Simulation summary

We ran HISS on Ba4Zn3CdSn4 in Imm2 and found that its mean density of states in a window of roughly ±0.4 eV centred on EF is 0.186 states/eV per atom.
We ran LAK on Ag2In2Se3S in Pm and found that its mean density of states in a window of roughly ±0.4 eV centred on EF is 0.048 states/eV per atom.
We ran PBEsol on Y2ScRh3Ni3In3 in Imm2 and found that its mean density of states in a window of roughly ±0.4 eV centred on EF is 0.658 states/eV per atom.
We ran OFR2 on Ta2MnVPt4 in Cmmm (remark: doubtful) and found that its mean density of states in a window of roughly ±0.4 eV centred on EF is 0.652 states/eV per atom, its spin polarization near the Fermi level is -6.57 % and its maximum spin magnetic moment on a single atom is 3.051 μB.